Computed values

formula & system & method & remark & Ru 3d5/2 BE shift from the substrate signal [eV] & initial-state term of ΔE$_{B}$(Ru 3d5/2) relative to the substrate line [eV] & final-state (screening) contribution to the Ru 3d5/2 binding energy shift from the substrate line [eV] \\
\hline
pristine RuAl(110) & surface Ru atom (bonded to 6 Al and 4 Ru, and to Br of the adsorbate; 0.1 Å above the adsorbate-free surface's top heavy atom; one of 2 alike) beside intact adsorbed SiBr4, coverage 1.00 per nm² & r2SCAN ΔSCF on r2SCAN+rVV10 geometries & its lab check passed, but had no case like this; at best metastable, as a reacted form is lower & 0.02 & 0.12 & -0.10 \\